Simulation summary

DD-r2SCAN run on monoclinic ZrO2 [P21/c], Ni on Zr's site, net spin 1 μB at charge +1 and 2 μB at charge 0 (remark: the same atoms are lower as another defect; such values missed their lab check) finished: emission width at 0 K (electron capture at charge +1) = 0.64 eV
DD-r2SCAN run on β-Ga2O3 [C2/m], Mg on Ga's site next to a vacancy of Ga, on the Ga site with 4 O neighbours at a mean 1.84 Å and the Ga site with 6 O neighbours at a mean 2.00 Å, net spin 1 μB at charge +1 and 2 μB at charge 0, in a metastable form at charge +1 and 0 (remark: the same atoms are lower as another defect; may be a broken-symmetry spin state; one charge is never the lowest (negative U); the pair isn't bound at some charges; such values missed their lab check) finished: emission width at 0 K (electron capture at charge +1) = 0.57 eV